Crystal  Symmetry  measured  Theory  Result
beta-sodium azide  -  -  r²SCAN  proportion of the positive part of the thermal expansion coefficient α at 300 K cancelled by phonons with Grüneisen parameter γ < 0, from the r2SCAN functional 1 %
YAsO4  P21/c  -  r²SCAN  proportion of the positive part of the thermal expansion coefficient α at 300 K cancelled by phonons with Grüneisen parameter γ < 0, from the r2SCAN functional 2 %; orientationally averaged coefficient of linear thermal expansion α$_{L}$ at 300 K from fully quasiharmonic r²SCAN calculations 7.0 ×10⁻⁶ K⁻¹
BeGeN$_{2}$  No. 33  -  r²SCAN  proportion of the positive part of the thermal expansion coefficient α at 300 K cancelled by phonons with Grüneisen parameter γ < 0, from the r2SCAN functional 0.00 %; orientationally averaged coefficient of linear thermal expansion α$_{L}$ at 300 K from fully quasiharmonic r²SCAN calculations 4.2 ×10⁻⁶ K⁻¹
calcium zirconium borate (CaZr(BO$_{3}$)$_{2}$)  No. 148  -  r²SCAN  proportion of the positive part of the thermal expansion coefficient α at 300 K cancelled by phonons with Grüneisen parameter γ < 0, from the r2SCAN functional 7 %; orientationally averaged coefficient of linear thermal expansion α$_{L}$ at 300 K from fully quasiharmonic r²SCAN calculations 6.0 ×10⁻⁶ K⁻¹
Ca2Fe2N3  C2/m  -  r²SCAN  proportion of the positive part of the thermal expansion coefficient α at 300 K cancelled by phonons with Grüneisen parameter γ < 0, from the r2SCAN functional 0.00 %; orientationally averaged coefficient of linear thermal expansion α$_{L}$ at 300 K from fully quasiharmonic r²SCAN calculations 10.6 ×10⁻⁶ K⁻¹
magnesium cobaltite (MgCo$_{2}$O$_{4}$)  No. 10  -  r²SCAN  proportion of the positive part of the thermal expansion coefficient α at 300 K cancelled by phonons with Grüneisen parameter γ < 0, from the r2SCAN functional 0.00 %; orientationally averaged coefficient of linear thermal expansion α$_{L}$ at 300 K from fully quasiharmonic r²SCAN calculations 7.5 ×10⁻⁶ K⁻¹
NiZn$_{2}$  No. 71  -  r²SCAN  proportion of the positive part of the thermal expansion coefficient α at 300 K cancelled by phonons with Grüneisen parameter γ < 0, from the r2SCAN functional 0.00 %; orientationally averaged coefficient of linear thermal expansion α$_{L}$ at 300 K from fully quasiharmonic r²SCAN calculations 18.8 ×10⁻⁶ K⁻¹
Mg$_{3}$HfNi$_{8}$Ga$_{4}$  No. 47  -  r²SCAN  proportion of the positive part of the thermal expansion coefficient α at 300 K cancelled by phonons with Grüneisen parameter γ < 0, from the r2SCAN functional 0.00 %; orientationally averaged coefficient of linear thermal expansion α$_{L}$ at 300 K from fully quasiharmonic r²SCAN calculations 16.2 ×10⁻⁶ K⁻¹
Cu$_{2}$Ag$_{6}$Zn$_{3}$Si$_{2}$  No. 51  -  r²SCAN  proportion of the positive part of the thermal expansion coefficient α at 300 K cancelled by phonons with Grüneisen parameter γ < 0, from the r2SCAN functional 0.00 %; orientationally averaged coefficient of linear thermal expansion α$_{L}$ at 300 K from fully quasiharmonic r²SCAN calculations 23.9 ×10⁻⁶ K⁻¹; absolute difference between the r2SCAN mean linear thermal expansion coefficient at 300 K and 21 × 10⁻⁶/K 0.8 ×10⁻⁶ K⁻¹
B2 NiAl  Pm-3m  linear thermal expansion coefficient = 15.1 10⁻⁶/K (B2 (CsCl type))  r²SCAN  proportion of the positive part of the thermal expansion coefficient α at 300 K cancelled by phonons with Grüneisen parameter γ < 0, from the r2SCAN functional 0.00 %; orientationally averaged coefficient of linear thermal expansion α$_{L}$ at 300 K from fully quasiharmonic r²SCAN calculations 12.0 ×10⁻⁶ K⁻¹; absolute difference between the r2SCAN mean linear thermal expansion coefficient at 300 K and 21 × 10⁻⁶/K 9.6 ×10⁻⁶ K⁻¹
Mn$_{2}$GaCr$_{3}$Se$_{8}$  No. 166  -  r²SCAN  proportion of the positive part of the thermal expansion coefficient α at 300 K cancelled by phonons with Grüneisen parameter γ < 0, from the r2SCAN functional 4 %; orientationally averaged coefficient of linear thermal expansion α$_{L}$ at 300 K from fully quasiharmonic r²SCAN calculations 9.0 ×10⁻⁶ K⁻¹
corundum-type Mg$_{4}$Ta$_{2}$O$_{9}$  No. 165  -  r²SCAN  proportion of the positive part of the thermal expansion coefficient α at 300 K cancelled by phonons with Grüneisen parameter γ < 0, from the r2SCAN functional 0.00 %; orientationally averaged coefficient of linear thermal expansion α$_{L}$ at 300 K from fully quasiharmonic r²SCAN calculations 8.3 ×10⁻⁶ K⁻¹
MgNiO$_{3}$  No. 148  -  r²SCAN  proportion of the positive part of the thermal expansion coefficient α at 300 K cancelled by phonons with Grüneisen parameter γ < 0, from the r2SCAN functional 0.00 %; orientationally averaged coefficient of linear thermal expansion α$_{L}$ at 300 K from fully quasiharmonic r²SCAN calculations 7.1 ×10⁻⁶ K⁻¹
CsB2C12  P6/m  -  r²SCAN  proportion of the positive part of the thermal expansion coefficient α at 300 K cancelled by phonons with Grüneisen parameter γ < 0, from the r2SCAN functional 8 %; orientationally averaged coefficient of linear thermal expansion α$_{L}$ at 300 K from fully quasiharmonic r²SCAN calculations 10.7 ×10⁻⁶ K⁻¹
RhBO3  P6322  -  r²SCAN  proportion of the positive part of the thermal expansion coefficient α at 300 K cancelled by phonons with Grüneisen parameter γ < 0, from the r2SCAN functional 0.00 %; orientationally averaged coefficient of linear thermal expansion α$_{L}$ at 300 K from fully quasiharmonic r²SCAN calculations 4.5 ×10⁻⁶ K⁻¹
La$_{4}$Ir$_{6}$O$_{19}$  No. 197  -  r²SCAN  proportion of the positive part of the thermal expansion coefficient α at 300 K cancelled by phonons with Grüneisen parameter γ < 0, from the r2SCAN functional 0.00 %; orientationally averaged coefficient of linear thermal expansion α$_{L}$ at 300 K from fully quasiharmonic r²SCAN calculations 8.2 ×10⁻⁶ K⁻¹; estimated high-T (∂P/∂T)_V from r2SCAN 3.97 MPa/K
Ca$_{2}$MgIrO$_{6}$  No. 14  -  r²SCAN  proportion of the positive part of the thermal expansion coefficient α at 300 K cancelled by phonons with Grüneisen parameter γ < 0, from the r2SCAN functional 0.00 %; orientationally averaged coefficient of linear thermal expansion α$_{L}$ at 300 K from fully quasiharmonic r²SCAN calculations 9.8 ×10⁻⁶ K⁻¹; r2SCAN-calculated strength of the thermoelastic relaxation at 300 K 12.23 parts per thousand
GaTi$_{3}$N$_{2}$  No. 194  -  r²SCAN  proportion of the positive part of the thermal expansion coefficient α at 300 K cancelled by phonons with Grüneisen parameter γ < 0, from the r2SCAN functional 0.00 %; orientationally averaged coefficient of linear thermal expansion α$_{L}$ at 300 K from fully quasiharmonic r²SCAN calculations 8.3 ×10⁻⁶ K⁻¹
Y$_{5}$Ru$_{2}$O$_{12}$  No. 12  -  r²SCAN  proportion of the positive part of the thermal expansion coefficient α at 300 K cancelled by phonons with Grüneisen parameter γ < 0, from the r2SCAN functional 0.00 %; orientationally averaged coefficient of linear thermal expansion α$_{L}$ at 300 K from fully quasiharmonic r²SCAN calculations 6.5 ×10⁻⁶ K⁻¹
ScCr(BO$_{3}$)$_{2}$  No. 148  -  r²SCAN  proportion of the positive part of the thermal expansion coefficient α at 300 K cancelled by phonons with Grüneisen parameter γ < 0, from the r2SCAN functional 1 %; orientationally averaged coefficient of linear thermal expansion α$_{L}$ at 300 K from fully quasiharmonic r²SCAN calculations 4.8 ×10⁻⁶ K⁻¹
MgSc$_{2}$O$_{4}$  No. 227  -  r²SCAN  proportion of the positive part of the thermal expansion coefficient α at 300 K cancelled by phonons with Grüneisen parameter γ < 0, from the r2SCAN functional 2 %; orientationally averaged coefficient of linear thermal expansion α$_{L}$ at 300 K from fully quasiharmonic r²SCAN calculations 6.9 ×10⁻⁶ K⁻¹
TbReCo  Cmcm  -  r²SCAN  proportion of the positive part of the thermal expansion coefficient α at 300 K cancelled by phonons with Grüneisen parameter γ < 0, from the r2SCAN functional 0.00 %; orientationally averaged coefficient of linear thermal expansion α$_{L}$ at 300 K from fully quasiharmonic r²SCAN calculations 8.2 ×10⁻⁶ K⁻¹; thermal mismatch stress per kelvin on silicon (r2SCAN thermal expansion) 1.06 MPa/K
Li$_{4}$ZnGa$_{2}$  No. 166  -  r²SCAN  proportion of the positive part of the thermal expansion coefficient α at 300 K cancelled by phonons with Grüneisen parameter γ < 0, from the r2SCAN functional 0.00 %; orientationally averaged coefficient of linear thermal expansion α$_{L}$ at 300 K from fully quasiharmonic r²SCAN calculations 34.6 ×10⁻⁶ K⁻¹; Young's modulus times the square of the r2SCAN mean linear thermal expansion coefficient at 300 K 74.6 J/(m³ K²)
Cu$_{3}$Ag  No. 129  -  r²SCAN  proportion of the positive part of the thermal expansion coefficient α at 300 K cancelled by phonons with Grüneisen parameter γ < 0, from the r2SCAN functional 0.00 %; orientationally averaged coefficient of linear thermal expansion α$_{L}$ at 300 K from fully quasiharmonic r²SCAN calculations 19.5 ×10⁻⁶ K⁻¹; Young's modulus times the square of the r2SCAN mean linear thermal expansion coefficient at 300 K 27.8 J/(m³ K²)